## B2H6 adsorbed on the clean Ru(0001) surface, coverage 0.99 per nm², reacted: split into B2H5 (on Ru) and H (on Ru), 2 B-H bonds opened
vdW-DF2 results
shortest B-Ru bond length between adsorbate and surface: 2.26 angstrom